DFT results

Hf₂Cu₃Ga in Fmmm, neutral Ga vacancy (V_{Ga}), 36-atom cell, chemical potentials of the pure elements; PET-OMat-S (machine-learned potential); E_f 1.92 eV
Y₄Sc₃InN₈ in R3m, neutral N vacancy (V_{N}) (site 1 of 8), 48-atom cell, chemical potentials of the pure elements; DFT-HSE06 (remark: doubtful: it includes the strain energy of another functional's geometry); E_f 2.37 eV